Calculated properties

In the lab, Fe3Al (Fm-3m) shows a saturation moment per atom of 1.3 μB. We ran r2SCAN on D03-ordered triiron aluminide and found that its magnetic moment is 1.86 μB per atom.

When MgTi4N5 in C2/m is calculated with r2SCAN, the shear modulus is 197 GPa and the Young's modulus is 475 GPa.

When a (310) slab of InSbTe4 in C2/m is calculated with r2SCAN+rVV10, the work function is 4.94 eV.

When Ga7AlP8 in F-43m is calculated with G0W0@r2SCAN, with spin-orbit coupling where it matters, at 300 K, the density-of-states mass of the holes by G0W0 is 0.98 mₑ.

When DyAuIn2 in Cmcm is calculated with r2SCAN, the bulk modulus is 86 GPa.

When Ag2BeSnSe4 in I-4 is calculated with r2SCAN's harmonic phonons, and in part a learned potential's expansion of a structure that it relaxed and DFT didn't, the zero-point shift of the gap, with r2SCAN's phonons is -54 meV, the shift of the gap at 300 K from the static crystal's, with r2SCAN's phonons is -80 meV and the change of the gap with temperature near 300 K, with r2SCAN's phonons is -0.170 meV/K.

When Y4Ir7Ge6 in Im-3m is calculated with r2SCAN, the shear modulus is 104 GPa and the Young's modulus is 260 GPa.

We ran r2SCAN+D4 on hexagonal Sb2Te and found that its formation energy is -0.06 eV per atom.

When CdZn3S4 in P-43m is calculated with r2SCAN+rVV10, the bulk modulus is 76 GPa.

We ran r2SCAN on YIr3P in P4/nmm and found that its magnetic moment is 0.00 μB per atom.

When VFeSi2 in P21 is calculated with r2SCAN, the bulk modulus is 168 GPa.

We ran r2SCAN on a (110) slab of Th3WN6 in Cmc21 and found that its ionization energy is 4.31 eV.

When Sc4NiPt2 in R-3m is calculated with Ziman's formula (on r2SCAN's electron-phonon coupling, with PBEsol's spin-orbit correction), the rise of the phonon-limited resistivity with temperature at 300 K in r2SCAN, with any correction for spin-orbit coupling is 0.363 % per K.

We ran r2SCAN+rVV10 on Ga2PbTe in I-42d and found that its bulk modulus is 40 GPa.

When Cu2CdGeTe2S2 in C2 is calculated with r2SCAN+rVV10, the volume is 23.5 Å³ per atom.

When Y2Si in Cmcm is calculated with r2SCAN, the resistivity at 300 K of a square wire 8 nm wide in r2SCAN, with any correction for spin-orbit coupling is 87.5 μΩ cm, the Drude lifetime of the electrons at 300 K is 26.1 fs, the phonon-limited resistivity at 77 K by Ziman's formula in r2SCAN, with any correction for spin-orbit coupling is 10.74 μΩ cm, the plasma energy in r2SCAN is 1.75 eV, the rise of the phonon-limited resistivity with temperature at 300 K in r2SCAN, with any correction for spin-orbit coupling is 0.358 % per K and the ratio of the highest to the lowest resistivity by direction in r2SCAN, with any correction for spin-orbit coupling is 1.90.

We ran r2SCAN on a (110) slab of wurtzite-stannite Cu2MgSiS4 and found that its surface energy is 0.39 J/m².

When Cs2Ag2ZrSe4 in P42/mcm is calculated with r2SCAN+rVV10, the formation energy is -1.17 eV per atom.

We ran HSE06 on Ge4Se3S in Pmn21 and found that its magnetic moment is 0.00 μB per atom.

When arsenopyrite-type RuSbS is calculated with r2SCAN+rVV10, the formation energy is -0.55 eV per atom.

We ran r2SCAN on Sc2SnTe4 in C2/m and found that its lattice thermal conductivity in its best direction at 300 K by the Boltzmann equation in r2SCAN is 1.40 W/(m K).

We ran r2SCAN+rVV10 on Ba3Sn2 in P43212 and found that its magnetic moment is 0.00 μB per atom.

When LiRuO2 in C2/m is calculated with r2SCAN, the volume is 9.2 Å³ per atom.

We ran strained cells' stresses (r2SCAN+rVV10) on Mg2SeS in P-4m2 and found that its longitudinal modulus, as AMSET was given it is 81 GPa.